Formula & Symmetry & Case & Method & Remark & Result \\
\hline
C₂H₇N₃O₂ & P1̄, no. 2 & +2.4% isotropic strain within the (010) plane & HSE06+D3 & - & computed band gap 5.27 eV \\
zinc telluride & P4₂/mnm, no. 136 & +4.5% shear deformation between [110] and [001] & Hartree-Fock & - & median energy of the optical transitions 11.51 eV \\
Ca4Se3 & R-3m & +1.5% biaxial strain in the (11-20) plane & rMS-RPBEl & - & density of states within about 0.2 eV of the Fermi level 0.109 states/eV per atom \\
W₂S₃Se & R3m, no. 160 & R3m ordered phase, 20% dissimilar pairs & HSE06+D3(BJ) & - & computed smallest direct gap 1.447 eV \\
C28H20N2O2S2 & P21/c & at 0.5 GPa & r2SCAN+D3(BJ) & without LO-TO splitting & highest zone-center phonon frequency 3236 cm-1 \\
Ca₂RuCoSn₄ & Amm2, no. 38 & - & DFT-HSE06 & - & volume 21.5 Å³/atom \\
YCo₂NiGa₄ & R3̄m, no. 166 & - & DFT-HSE06 & - & volume 14.9 Å³/atom \\
MoAlO₂ & R3̄m, no. 166 & at a pressure of 8 GPa & DFT-HSE06 & - & density of states within about 0.2 eV of the Fermi level 0.175 states/eV per atom; mean Fermi velocity 9.005 10⁵ m/s \\
Pt₄NiHg & P4/mmm, no. 123 & in the Pt₄NiZn lattice & MGGAC & - & net magnetic moment 0.29 μB/atom \\
KInBa2Br6 & R3 & - & DFT-r2SCAN & - & hole mass (harmonic mean over directions) 4.486 m_e \\
Sn₃Pb₃S₂Te₄ & Pm, no. 6 & under uniaxial strain of +1% in the [100] direction, other dimensions fixed & DFT-HSE06 & - & computed smallest direct gap 0.367 eV \\
Hf₂Mo & C2/m, no. 12 & - & DFT-HSE06 & - & density of states within about 0.2 eV of the Fermi level 0.627 states/eV per atom \\
YNbGe & I4/mmm, no. 139 & - & PET-MAD-S 1.6 (machine-learned potential) & - & bulk modulus 90 GPa \\
TiSn₃O₈ & Immm, no. 71 & - & rigid-ion Morse (force field) & - & volume 11.6 Å³/atom \\
YZrNO₂ & I2₁2₁2₁, no. 24 & - & DFT-r2SCAN & - & volume 13.3 Å³/atom \\
SnPt₃Se₈ & P3̄m1, no. 164 & - & r2SCAN+D3(BJ) & - & computed band gap 0.00 eV \\
Rb₃NbO₄ & I4̄2m, no. 121 & +3% isotropic strain within the (100) plane & SevenNet-l3i5+D3(BJ) (machine-learned potential) & - & volume 24.7 Å³/atom \\
KYbO₂ & R3̄m, no. 166 & - & DFT-HSE06 & - & mean electron effective mass 0.42 m_e \\
In₅Ga₃Se₈ & Pm, no. 6 & - & DFT-HSE06 & doubtful: it includes the strain energy of another functional's geometry & formation energy -0.56 eV/atom \\
ScCd₂Zn & Fm3̄m, no. 225 & in the ScAu₂Zn lattice & PET-MAD-S 1.6 (machine-learned potential) & - & shear modulus (Hill average) 34.69 GPa; Young's modulus (Hill average) 94.83 GPa; elastic constant C11 140.9 GPa; elastic constant C12 107.5 GPa; elastic constant C44 56.28 GPa; Poisson's ratio (Hill average) 0.367 \\
B2 TaRu & Pm3̄m, no. 221 & at a pressure of 4.5 GPa & LDA (VWN) & - & computed band gap 0.00 eV \\
VNi2Zn3 & P4/mmm & - & DFT-HSE06 & doubtful: it includes the strain energy of another functional's geometry & formation energy -0.13 eV/atom \\
PbSnO3 & I4/mcm & +1.5% biaxial strain in the (001) plane, other dimensions held & DFT-PBEsol & - & energy relative to the unstrained cell 6.017 meV/atom; mean in-plane stress, positive in tension 4.806 GPa \\
Cs₂Li₂RhO₄ & Immm, no. 71 & +3% isotropic strain within the (001) plane & DFT-r2SCAN & - & longest distance from Cs to its first shell of neighbours 3.701 Å; strain normal to the (001) plane -1.533 % \\